DFT results

crystal & symmetry & case & method & remark & result \\
\hline
c-Si & - & substitutional Pd dopant, charge -1, spin 1/2, about C1 symmetry, nucleus: Pd with 4 Si at 2.31 to 2.36 Å, part of the defect and with the most spin & HSE06 hybrid DFT & transition-metal guests' couplings missed their lab check; not the lowest state that a search found; the ground state is unsure; the orbital term is left out, and may be large & Pd-105 anisotropic hf coupling b (A_parallel = a_iso + 2b) -21.8 MHz \\
wurtzite AlN with 33.3% Gd on the cation sublattice & - & film orientation (0001), +1% biaxial strain, Al32Gd16N48 simulation cell, one quasi-random structure & DFT-LDA & the same calculation in r2SCAN+rVV10 missed its lab check & k_t² 14.5 % \\
antipolar orthorhombic (Pbca) ZrO2 with Ce on 6.25% of the cation sites, with the dopants filling adjacent cation planes in turn, normal to the polar phase's b axis & - & stress-free, Zr30Ce2O64 cell & HSE06 on r²SCAN+rVV10 geometries & not checked against measurements & energy relative to the polar orthorhombic Pca2_1 phase -4.3 meV per formula unit \\
silicon-doped tetragonal-phase HfO2 (P42/nmc), doping level 9.38% of cation sites & - & relaxed lattice parameters and positions (zero stress), one Hf29Si3O64 SQS, no configurational averaging & r²SCAN+rVV10 & the tetragonal cell is distorted, and is tetragonal only on average & mean Bader charge on Si atoms 3.31 e; mean Bader charge on Hf atoms 2.74 e; mean Bader charge on O atoms -1.40 e \\
electron-impact ion-pair formation from gas-phase PHBr2 giving PHBr⁺ and Br⁻ & - & - & ωB97M-V//ωB97X-D3(BJ) & not checked against measurements & Eth (thermochemical, 0 K) 8.25 eV \\
SiC & F-43m & B on Si's site at the intrinsic stacking fault on (111), charge -1 & HSE06 on r²SCAN geometries (VASP) & not checked against measurements; uncertain by about 0.01 eV from the potential step across the fault & dopant segregation energy at the site closest to the fault plane, taken from the side of the polar fault with the lower dopant energy, negative values meaning segregation is favored 0.130 eV; minimum segregation energy over sites near the planar fault, for the side of the polar fault on which the defect has the lower energy, negative if bound to the fault -0.009 eV \\
arsenic–osmium neutral-atom pair in isolation & - & lowest-energy state found, with respect to the isolated atoms & scalar-relativistic PBE0 & not checked against measurements; lacks spin-orbit coupling, which matters here & energy relative to the separated atoms at R = 1 Å 192.3 eV; energy relative to the separated atoms at R = 1.1 Å 120.5 eV; energy relative to the separated atoms at R = 1.2 Å 75.03 eV; energy relative to the separated atoms at R = 1.3 Å 46.41 eV; energy relative to the separated atoms at R = 1.4 Å 27.85 eV; energy relative to the separated atoms at R = 1.5 Å 15.44 eV \\
AlMe2Cl adsorbed on fluorinated bixbyite In2O3(111), with 3.4 bridging F per nm² & - & coverage 0.56 per nm², reacted: split into AlC2H6 (on F and O) and Cl (on In), 1 Al-Cl bond opened & RPBE-D3//r²SCAN+rVV10 & not checked against measurements; counts from the monomer, though the vapour can be largely dimers; other products may be lower & reactive adsorption energy relative to the gas-phase molecule (negative = exothermic) -1.88 eV \\
antipolar orthorhombic (Pbca) HfO2 doped with 3.12 cat.% Sr, charge-compensated by oxygen vacancies on 1.56% of the O sites & - & in-plane lattice fixed to the polar phase's (111) plane at -2% biaxial strain, most stable orientation of this phase, one Hf31SrO63 special quasirandom structure & DFT (PBEsol) & not checked against measurements & energy referenced to the polar Pca21 film -24.1 meV per formula unit \\
H2 adsorbed on bare NiSi(010), in the setting Pnma, whose b is the shortest axis & - & coverage 0.89 per nm², intact & r²SCAN+rVV10 & the thin slab distorts; the surface is metastable, as it has a lower form & minimum H-Ni distance between adsorbate H and surface Ni 1.69 angstrom; largest Δd(H-H) on adsorption 0.075 angstrom \\
baddeleyite-type HfO2 & - & Hf-site Sr, spin magnetic moments of 1 and 0 μB in charge states -1 and -2, respectively & HISS & one charge is never the lowest (negative U); such barriers missed their lab check, and real ones can be far lower & electron capture barrier Eb (classical, CCD, initial charge state q = -1) 1.25 eV; Marcus barrier for electron capture in charge state -1 1.81 eV \\
product-side complex on the gas-phase ligand-exchange pathway from Ga(CH3)3 + TiCl4 to Ga(CH3)2Cl + Ti(CH3)Cl3 & - & singlet spin state & ωB97M-V//ωB97X-D3(BJ) & not checked against measurements & enthalpy at 298 K with respect to the infinitely separated reactants -56.1 kJ/mol \\